Crystal	Space group	Functional	Result
GaInCuAuTe2Se2	#1	HSE06	hole eff. mass (directional harmonic avg.) 0.161 mₑ; AuCuInGaTe4–AuCuInGaSe4 mixing energy (I-4 endmembers as reference) 10.11 meV atom⁻¹
Ag5La	#216	PBEsol	B0 96 GPa